Simulation summary

## SiO2(101) (α-cristobalite, single SiOH: 4.9 nm⁻²), O atom (in a molecule with no bond to the surface; bonded to C; accepting 2 H bonds from O) of intact adsorbed butanal, adsorbed at a surface density of 0.61 × 10¹⁴ per cm²
HSE06 ΔSCF on r2SCAN+rVV10 geometries results
remark: its lab check passed, but had no case like this; at best metastable, as a reacted form is lower
core-level O 1s binding energy (from the vacuum level of the adsorbate-free surface, calibrated to one measured line): 538.73 eV
core-level O 1s binding-energy shift (relative to the substrate's own line): 0.78 eV

## clean (111) surface of rhodium, O atom (bonded to C) of intact adsorbed CO, adsorbed at a surface density of 1.01 × 10¹⁴ per cm²
r2SCAN ΔSCF on r2SCAN+rVV10 geometries results
core-level O 1s binding energy (from the Fermi level, calibrated to one measured line): 530.32 eV

## bare α-Al2O3(0001), surface O atom (bonded to 2 Al, and to C of the adsorbate; 0.2 Å above the adsorbate-free surface's top heavy atom) beside intact adsorbed CF3COOH, coverage 0.73 per nm²
PBEsol ΔSCF on r2SCAN+rVV10 geometries results
remark: its lab check passed, but had no case like this; at best metastable, as a reacted form is lower; a bond of the surface opens
core-level O 1s binding energy (from the vacuum level of the adsorbate-free surface, calibrated to one measured line): 536.97 eV
core-level O 1s binding-energy shift (relative to the substrate's own line): 1.50 eV

## hydroxyl-covered monoclinic HfO2(-111) with OH densities of 2.3 nm⁻² (terminal) and 2.3 nm⁻² (bridging), surface O atom (bonded to 3 Hf, and to Si of the adsorbate; 1.0 Å below the adsorbate-free surface's top heavy atom) beside intact adsorbed SiH2(NHtBu)2, adsorbed at a surface density of 0.76 × 10¹⁴ per cm²
HSE06 ΔSCF on r2SCAN+rVV10 geometries results
remark: its lab check passed, but had no case like this
core-level O 1s binding energy (from the vacuum level of the adsorbate-free surface, calibrated to one measured line): 536.01 eV
core-level O 1s binding-energy shift (relative to the substrate's own line): 0.82 eV

## clean (100)-oriented TiN surface, O atom (bonded to O, and to Ti of the surface; one of 2 alike) of intact adsorbed O2, adsorbed at a surface density of 0.86 × 10¹⁴ per cm²
r2SCAN ΔSCF on r2SCAN+rVV10 geometries results
remark: its lab check passed, but had no case like this
core-level O 1s binding energy (from the Fermi level, calibrated to one measured line): 531.11 eV

## monoclinic HfO2(010) between TiN(001) electrodes with 3.7 more O per nm², added O atom (bonded to 2 Ti at 1.94 to 2.03 Å and 1 Hf at 1.99 Å; 1.7 Å into the monoclinic HfO2(010) from the electrode's outer plane) at interstitial O (1.7 Å into the monoclinic HfO2(010) from the electrode's outer plane) in a stack
LAK ΔSCF on r2SCAN geometries results
remark: atoms' shifts narrowly missed their lab check; one small model of the interface; includes a wider rearrangement of the stack; the oxide's binding energies are probably too high
core-level O 1s binding energy (from the Fermi level, calibrated to one measured line): 529.99 eV

## amorphous InGaZnO4 surface with OH at an areal density of 6.9 nm⁻², surface O atom (bonded to H and In, and to Al of the adsorbate; donating an H bond to O; 0.1 Å above the adsorbate-free surface's top heavy atom) beside the adsorbed product of the step O-AlCl2* + H2O → O-AlCl(OH)* + HCl (earlier: AlCl3 monomer binds at O-H and loses Cl as HCl), adsorbed at a surface density of 0.86 × 10¹⁴ per cm²
HSE06 ΔSCF on r2SCAN+rVV10 geometries results
remark: its lab check passed, but had no case like this; one small patch, and a learned potential made the glass; the surface is metastable, as it has a lower form; the product may have lower forms
core-level O 1s binding energy (from the vacuum level of the adsorbate-free surface, calibrated to one measured line): 536.45 eV
core-level O 1s binding-energy shift (relative to the substrate's own line): 1.92 eV

## fluorinated MgO(111), with 13.1 bridging F per nm², surface O atom (bonded to 3 Mg, and to O of the adsorbate; 2.7 Å below the adsorbate-free surface's top heavy atom) beside adsorbed atomic O, adsorbed at a surface density of 1.09 × 10¹⁴ per cm²
HSE06 ΔSCF on r2SCAN+rVV10 geometries results
remark: its lab check passed, but had no case like this; a bond of the surface opens
core-level O 1s binding energy (from the vacuum level of the adsorbate-free surface, calibrated to one measured line): 538.90 eV
core-level O 1s binding-energy shift (relative to the substrate's own line): 2.24 eV

## amorphous Al2O3 between Mo(110) electrodes, O atom (bonded to 3 Al at 1.76 to 1.82 Å; 4.9 Å into the amorphous Al2O3 from the electrode's outer plane) in a stack
LAK ΔSCF on r2SCAN geometries results
remark: atoms' shifts narrowly missed their lab check; one small model of the interface; the stack has a lower, rebuilt form; the oxide's binding energies are probably too high
core-level O 1s binding energy (from the Fermi level, calibrated to one measured line): 532.14 eV

## hydroxylated monoclinic ZrO2(-111), with 4.5 bridging OH per nm², surface O atom (bonded to H, O and Zr; donating an H bond to F; 0.2 Å above the adsorbate-free surface's top heavy atom) beside reacted F2 (split into 2 × F (on Zr)), coverage 0.75 per nm²
HSE06 ΔSCF on r2SCAN+rVV10 geometries results
remark: its lab check passed, but had no case like this; other products may be lower; less sure, as electrons probably drifted into a level that the hole pulls down
core-level O 1s binding energy (from the vacuum level of the adsorbate-free surface, calibrated to one measured line): 538.72 eV
core-level O 1s binding-energy shift (relative to the substrate's own line): 4.09 eV

## bare IrO2(110), surface O atom (bonded to 3 Ir; 1.1 Å below the surface's top heavy atom; one of 12 alike)
PBEsol ΔSCF on r2SCAN+rVV10 geometries results
remark: its lab check passed, but had no case like this; the thin slab distorts
core-level O 1s binding energy (from the Fermi level, calibrated to one measured line): 530.54 eV
core-level O 1s binding-energy shift (relative to the substrate's own line): -0.06 eV

## bare β-Si3N4 (0001) surface, O atom (in C2H3O; bonded to C, and to Si of the surface) of reacted acetic acid (split into C2H3O (on N and Si) and OH (on Si)), adsorbed at a surface density of 0.67 × 10¹⁴ per cm²
HSE06 ΔSCF on r2SCAN+rVV10 geometries results
remark: its lab check passed, but had no case like this; the surface is metastable, as it has a lower form; other products may be lower; less sure, as electrons probably drifted into a level that the hole pulls down
core-level O 1s binding energy (from the vacuum level of the adsorbate-free surface, calibrated to one measured line): 538.97 eV

## hydroxylated wurtzite ZnO(0001) with a bridging OH density of 5.6 × 10¹⁴ cm⁻², surface O atom (bonded to H and Zn, and to Mo of the adsorbate; 0.7 Å above the adsorbate-free surface's top heavy atom) beside the adsorbed product of the step O-H* + MoO2Cl2 → O-MoO2Cl* + HCl, adsorbed at a surface density of 0.92 × 10¹⁴ per cm²
r2SCAN ΔSCF on r2SCAN+rVV10 geometries results
remark: its lab check passed, but had no case like this; the slab has an unscreened polarization field; the slab's own field lowers the top's lines by roughly 0.2 eV against the substrate's; the product may have lower forms
core-level O 1s binding energy (from the vacuum level of the adsorbate-free surface, calibrated to one measured line): 535.50 eV
core-level O 1s binding-energy shift (relative to the substrate's own line): 2.23 eV
initial-state part of the O 1s shift (relative to the substrate's own line): 1.16 eV

## SiO2 on Si(001) (model 3), mean line of the regular O atoms inside the amorphous SiO2 in a stack
PBEsol ΔSCF on HSE06 geometries results
remark: one small model of the interface
core-level O 1s binding energy (from the valence band maximum of Si, calibrated to one measured line): 532.79 eV

## bare Ir(111), O atom (in Cl3OW; bonded to W, and to Ir of the surface) of reacted WOCl4 (split into Cl3OW (on Ir) and Cl (on Ir)), coverage 0.98 per nm²
r2SCAN ΔSCF on r2SCAN+rVV10 geometries results
remark: its lab check passed, but had no case like this; other products may be lower
core-level O 1s binding energy (from the Fermi level, calibrated to one measured line): 530.27 eV

## Ru(0001)-(2×2) with 0.25 ML of O in hcp sites, surface O atom (bonded to Ru, and to C of the adsorbate; 0.9 Å above the adsorbate-free surface's top heavy atom) beside intact adsorbed thiophene, adsorbed at a surface density of 0.99 × 10¹⁴ per cm²
r2SCAN ΔSCF on r2SCAN+rVV10 geometries results
remark: its lab check passed, but had no case like this; partly dissociated, with a bond stretched by over 18%; a bond of the surface opens
core-level O 1s binding energy (from the Fermi level, calibrated to one measured line): 530.25 eV

## adsorbate-free Si(100) with buckled Si-Si dimers in a p(2×2) arrangement, O atom (bonded to C) of intact adsorbed CO2, adsorbed at a surface density of 0.85 × 10¹⁴ per cm²
PBEsol ΔSCF on r2SCAN+rVV10 geometries results
remark: less sure, as electrons probably drifted into a level that the hole pulls down
core-level O 1s binding energy (from the vacuum level of the adsorbate-free surface, calibrated to one measured line): 536.17 eV

## clean (110)-oriented NiAl surface, O atom (bonded to H, and to 2 Al and Ni of the surface) of intact adsorbed OH, adsorbed at a surface density of 1.08 × 10¹⁴ per cm²
PBEsol ΔSCF on r2SCAN+rVV10 geometries results
remark: its lab check passed, but had no case like this
core-level O 1s binding energy (from the Fermi level, calibrated to one measured line): 532.39 eV

## O-covered Mo(110) (0.50 ML, threefold sites, 2×1), O atom (in OH; bonded to H, and to 3 Mo of the surface; one of 2 alike) of reacted H2O2 (split into 2 × OH (on Mo)), adsorbed at a surface density of 0.89 × 10¹⁴ per cm²
r2SCAN ΔSCF on r2SCAN+rVV10 geometries results
remark: other products may be lower
core-level O 1s binding energy (from the Fermi level, calibrated to one measured line): 532.11 eV